Simulation summary

With r2SCAN, we obtain for an O atom (bonded to 3 In and 1 Ga; 3.77 Å from the defect) at an O vacancy with one H 4.1 Å away (charge -1; as H on metal; the missing O was bonded to 1 In and 2 Ga; the metals nearest to the vacant site are In at 1.6 Å, In at 1.6 Å, In at 2.9 Å, In at 3.2 Å and Ga at 3.5 Å) in a-InGaO (In:Ga = 2:1) (remark: not checked against measurements; a learned potential made the glass; metals trap two of the electrons, and in HSE06 such forms are almost never as stable as charge +1; without the cell's charged background, about 0.2 eV higher per unit of positive charge; with the core hole its sign may differ) a ΔEB(O 1s, initial state) with respect to the pristine-film O average of 0.24 eV and a defect-induced initial-state shift in the O 1s binding energy of the same atom of -0.36 eV.

Calculations on an O atom (bonded to 1 In, 1 Ga and 2 Zn; to 1 In and 3 Zn without the defect; 3.45 Å from the defect) at an O vacancy holding two H (charge 0; as two H on metals; the missing O was bonded to 4 Zn; nearest metals Zn at 1.9 Å, Zn at 1.9 Å, Zn at 1.9 Å, Zn at 2.2 Å and Ga at 3.5 Å) in amorphous In-Ga-Zn oxide (In:Ga:Zn = 5:1:6) with r2SCAN (remark: not checked against measurements; a learned potential made the glass; with the core hole its sign may differ) yield a ΔEB(O 1s, initial state) with respect to the pristine-film O average of -0.32 eV and a defect-induced initial-state shift in the O 1s binding energy of the same atom of 0.30 eV.

Calculations on an O atom (bonded to 4 Zn; 3.17 Å from the defect) at an O vacancy (charge +2; the missing O was bonded to 1 Ga and 2 Zn; nearest metals Zn at 2.2 Å, Zn at 2.3 Å, Ga at 2.7 Å, Ga at 3.1 Å and Zn at 3.3 Å) in a-GaZnO (Ga:Zn = 1:5) with r2SCAN (remark: not checked against measurements; a learned potential made the glass; includes a lasting rearrangement of the glass; without the cell's charged background, about 0.2 eV higher per unit of positive charge; with the core hole its sign may differ) yield a ΔEB(O 1s, initial state) with respect to the pristine-film O average of 0.95 eV and a defect-induced initial-state shift in the O 1s binding energy of the same atom of 0.28 eV.

With r2SCAN, we obtain for an O atom (bonded to 1 In and 3 Zn; 3.27 Å from the defect) at interstitial H (charge +1; as a hydroxyl; nearest metals Zn at 2.4 Å, Zn at 2.6 Å, Zn at 2.8 Å, Ga at 2.9 Å and In at 3.0 Å) in amorphous InGaZnO_x (In/Ga/Zn molar ratio 1/1/2) (remark: not checked against measurements; a learned potential made the glass; includes a lasting rearrangement of the glass; without the cell's charged background, about 0.2 eV higher per unit of positive charge; with the core hole its sign may differ) a ΔEB(O 1s, initial state) with respect to the pristine-film O average of 0.19 eV and a defect-induced initial-state shift in the O 1s binding energy of the same atom of 0.33 eV.

Calculations on an O atom (bonded to 2 In and 1 Ga; to 3 In and 1 Ga without the defect; 1.94 Å from the defect) at an O vacancy (charge +2; the missing O was bonded to 2 In and 1 Ga; nearest metals In at 2.1 Å, In at 2.7 Å, Ga at 3.0 Å, Ga at 3.0 Å and Ga at 3.2 Å) in amorphous In-Ga oxide (In:Ga = 1:1) with r2SCAN (remark: not checked against measurements; a learned potential made the glass; includes a lasting rearrangement of the glass; without the cell's charged background, about 0.2 eV higher per unit of positive charge; with the core hole its sign may differ) yield a ΔEB(O 1s, initial state) with respect to the pristine-film O average of -0.13 eV and a defect-induced initial-state shift in the O 1s binding energy of the same atom of -0.16 eV.

With r2SCAN, we obtain for an O atom (bonded to 1 In and 2 Ga; 3.55 Å from the defect) at interstitial H (charge +1; as a hydroxyl; nearest metals Ga at 2.3 Å, Zn at 2.5 Å, Ga at 2.7 Å, In at 2.7 Å and Ga at 3.0 Å) in amorphous InGaZnO_x (In/Ga/Zn molar ratio 3/2/1) (remark: not checked against measurements; a learned potential made the glass; without the cell's charged background, about 0.2 eV higher per unit of positive charge; with the core hole its sign may differ) a ΔEB(O 1s, initial state) with respect to the pristine-film O average of 0.21 eV and a defect-induced initial-state shift in the O 1s binding energy of the same atom of 0.34 eV.

With r2SCAN, we obtain for an O atom (neighbours Ga at 1.93 Å (which has 4 O), Zn at 1.98 Å (4 O), In at 2.27 Å (5 O), In at 2.31 Å (6 O); 2.77 Å from the defect) at an O vacancy (charge +2; the missing O was bonded to 2 In, 1 Ga and 1 Zn; nearest metals In at 1.9 Å, Ga at 2.0 Å, In at 2.6 Å, In at 2.9 Å and Zn at 3.2 Å) in amorphous In-Ga-Zn oxide (In:Ga:Zn = 3:1:2) (remark: not checked against measurements; a learned potential made the glass; includes a lasting rearrangement of the glass; without the cell's charged background, about 0.2 eV higher per unit of positive charge; with the core hole its sign may differ) a ΔEB(O 1s, initial state) with respect to the pristine-film O average of 0.77 eV and a defect-induced initial-state shift in the O 1s binding energy of the same atom of 0.56 eV.

Calculations on an O atom (bonded to 4 In; 2.98 Å from the defect) at interstitial H (charge -1; as a hydroxyl; nearest metals Zn at 2.5 Å, In at 2.6 Å, In at 2.6 Å, Ga at 2.6 Å and In at 2.9 Å) in amorphous InGaZnO_x (In/Ga/Zn molar ratio 3/1/1) with r2SCAN (remark: not checked against measurements; a learned potential made the glass; metals trap two of the electrons, and in HSE06 such forms are almost never as stable as charge +1; includes a lasting rearrangement of the glass; without the cell's charged background, about 0.2 eV higher per unit of positive charge; with the core hole its sign may differ) yield a ΔEB(O 1s, initial state) with respect to the pristine-film O average of 0.56 eV and a defect-induced initial-state shift in the O 1s binding energy of the same atom of 0.05 eV.

Calculations on an O atom (bonded to 1 In, 1 Ga and 1 Zn; 2.49 Å from the defect) at an O vacancy with one H 2.1 Å away (charge -1; as H on metal; the missing O was bonded to 2 In and 1 Ga; the metals nearest to the vacant site are Ga at 1.5 Å, In at 1.7 Å, In at 2.3 Å, Ga at 3.8 Å and In at 3.9 Å) in amorphous In-Ga-Zn oxide (In:Ga:Zn = 2:1:1) with r2SCAN (remark: not checked against measurements; a learned potential made the glass; metals trap two of the electrons, and in HSE06 such forms are almost never as stable as charge +1; without the cell's charged background, about 0.2 eV higher per unit of positive charge; with the core hole its sign may differ) yield a ΔEB(O 1s, initial state) with respect to the pristine-film O average of -0.07 eV and a defect-induced initial-state shift in the O 1s binding energy of the same atom of 0.06 eV.

With r2SCAN, we obtain for an O atom (bonded to 3 Ga; 3.06 Å from the defect) at an O vacancy holding one H (charge -1; as H on metal; the missing O was bonded to 3 Ga; nearest metals Ga at 1.7 Å, Ga at 1.7 Å, Ga at 1.7 Å, Ga at 3.5 Å and Ga at 3.7 Å) in amorphous In-Ga-Zn oxide (In:Ga:Zn = 1:4:1) (remark: not checked against measurements; a learned potential made the glass; metals trap two of the electrons, and in HSE06 such forms are almost never as stable as charge +1; without the cell's charged background, about 0.2 eV higher per unit of positive charge; with the core hole its sign may differ) a ΔEB(O 1s, initial state) with respect to the pristine-film O average of -0.02 eV and a defect-induced initial-state shift in the O 1s binding energy of the same atom of -0.11 eV.

Calculations on an O atom (bonded to 2 In and 1 Zn; 2.94 Å from the defect) at an O vacancy holding two H (charge 0; as two H on metals; the missing O was bonded to 2 In, 1 Ga and 1 Zn; nearest metals Zn at 2.1 Å, In at 2.2 Å, Ga at 2.3 Å, In at 2.4 Å and In at 3.3 Å) in amorphous In-Ga-Zn oxide (In:Ga:Zn = 1:2:1) with r2SCAN (remark: not checked against measurements; a learned potential made the glass; with the core hole its sign may differ) yield a ΔEB(O 1s, initial state) with respect to the pristine-film O average of -0.59 eV and a defect-induced initial-state shift in the O 1s binding energy of the same atom of 0.06 eV.

Calculations on an O atom (bonded to 2 Ga and 1 Zn; 3.76 Å from the defect) at interstitial H (charge +1; as a hydroxyl; nearest metals Ga at 2.4 Å, Zn at 2.4 Å, Ga at 3.0 Å, Zn at 3.1 Å and Zn at 3.5 Å) in amorphous Ga-Zn oxide (Ga:Zn = 1:1) with r2SCAN (remark: not checked against measurements; a learned potential made the glass; without the cell's charged background, about 0.2 eV higher per unit of positive charge; with the core hole its sign may differ) yield a ΔEB(O 1s, initial state) with respect to the pristine-film O average of 0.18 eV and a defect-induced initial-state shift in the O 1s binding energy of the same atom of 0.07 eV.

Calculations on an O atom (bonded to 3 Ga; 3.99 Å from the defect) at interstitial H (charge -1; as a hydroxyl; nearest metals Ga at 2.2 Å, Ga at 2.2 Å, Zn at 2.4 Å, Ga at 2.9 Å and Ga at 3.1 Å) in a-GaZnO (Ga:Zn = 2:1) with r2SCAN (remark: not checked against measurements; a learned potential made the glass; metals trap two of the electrons; without the cell's charged background, about 0.2 eV higher per unit of positive charge; with the core hole its sign may differ) yield a ΔEB(O 1s, initial state) with respect to the pristine-film O average of 0.95 eV and a defect-induced initial-state shift in the O 1s binding energy of the same atom of 0.73 eV.

With r2SCAN, we obtain for an O atom (bonded to 2 In, 1 Ga and 1 Zn; 2.92 Å from the defect) at interstitial H (charge -1; as H on metal; nearest metals Ga at 1.6 Å, In at 2.8 Å, In at 3.1 Å, In at 3.3 Å and Ga at 3.3 Å) in amorphous In-Ga-Zn oxide (In:Ga:Zn = 4:1:1) (remark: not checked against measurements; a learned potential made the glass; usually not the lowest form at this charge; without the cell's charged background, about 0.2 eV higher per unit of positive charge; with the core hole its sign may differ) a ΔEB(O 1s, initial state) with respect to the pristine-film O average of -0.09 eV and a defect-induced initial-state shift in the O 1s binding energy of the same atom of -0.44 eV.

Calculations on an O atom (bonded to 1 In and 2 Ga; to 1 In, 2 Ga and 1 Zn without the defect; 3.14 Å from the defect) at an O vacancy (charge 0; the missing O was bonded to 2 In and 2 Ga; nearest metals Ga at 1.8 Å, In at 1.9 Å, Ga at 2.4 Å, In at 2.6 Å and Ga at 3.4 Å) in amorphous InGaZnO4 with a low mass density of 5.53 g cm⁻³ with r2SCAN (remark: not checked against measurements; a learned potential made the glass; with the core hole its sign may differ) yield a ΔEB(O 1s, initial state) with respect to the pristine-film O average of -0.61 eV and a defect-induced initial-state shift in the O 1s binding energy of the same atom of -0.19 eV.

Calculations on an O atom (bonded to 3 In and 1 Ga; 2.75 Å from the defect) at an O vacancy with one H 3.6 Å away (charge -1; as H on metal; the missing O was bonded to 3 In and 1 Ga; the metals nearest to the vacant site are Ga at 1.3 Å, In at 1.7 Å, In at 2.6 Å, In at 2.6 Å and In at 3.7 Å) in a-InGaO (In:Ga = 3:1) with r2SCAN (remark: not checked against measurements; a learned potential made the glass; metals trap two of the electrons, and in HSE06 such forms are almost never as stable as charge +1; without the cell's charged background, about 0.2 eV higher per unit of positive charge; with the core hole its sign may differ) yield a ΔEB(O 1s, initial state) with respect to the pristine-film O average of 0.00 eV and a defect-induced initial-state shift in the O 1s binding energy of the same atom of -0.02 eV.